Simulation summary

Crystal & Space group & System & Theory & Remark & Result \\
\hline
tetragonal ScCu$_2$Si$_2$ & I4/mmm, no. 139 & - & r²SCAN & - & cell length a 3.807 Å; cell parameter along the c axis 10.02 Å \\
TaNi2Te3 & P21/m & sheet, 1 layer & HISS & - & workfunction 4.95 eV \\
trigonal MgCdHg$_2$Se$_4$ & P3m1, no. 156 & $\mathrm{V_{Mg}}^{0}$, calculated in a cell of 32 atoms & sX-LDA & doubtful: the moment doesn't fit the electron count, so bands are partly filled on this k-mesh & theoretical widest DOS gap near the Fermi level E$_F$ 0.596 eV; theoretical HOMO-LUMO gap 0.000 eV; net spin magnetic moment per cell 1 μ_B; maximum local spin moment 0.234 μ_B \\
CoSn & - & slab model of the (10$\bar{1}$0) surface, thickness ≈ 10 Å, Pb substituted for the outermost Sn & PBEsol+SOC & - & electronic density of states near the Fermi level (within about 0.2 eV) 1.154 states/eV per atom; maximum local spin moment 0.433 μ_B; maximum absolute local orbital moment 0.066 μ_B \\
trigonal AgZn$_7$Ga$_4$ & P$\bar{3}$m1, no. 164 & - & GGA-PBEsol & - & electronic density of states near the Fermi level (within about 0.4 eV) 0.306 states/eV per atom \\
monoclinic ZrWMoS$_6$ & Cm, no. 8 & - & HSE06+D3 & - & mean interlayer distance 6.216 Å \\
monoclinic K$_4$Si$_2$As$_3$P & Cm, no. 8 & - & MACE-MPA-0+D3(BJ) (machine-learned potential) & - & ΔH$_f$ -0.48 eV/atom \\
LiOH & P4/nmm & - & HSE06+D3(BJ) & - & theoretical widest DOS gap near the Fermi level E$_F$ 6.217 eV; theoretical HOMO-LUMO gap 6.217 eV \\